DFT results

Calculations on a Ge substitutional on Zn in rhombohedral indium gallium zinc oxide [R3m] (ordered model, charge +2, no free-carrier scattering, 1e20 defects/cm³, 300 K, relaxation-time approximation) with HSE06 (partly with r²SCAN force constants) + T-matrix and Boltzmann transport (remark: the same calculation in r2SCAN missed its lab check on dopants that give free carriers; the defect's scattering is probably a little low; the real, disordered material conducts heat much less well) yield a phonon mean free path (below which 50% of the heat is carried) of 190 nm.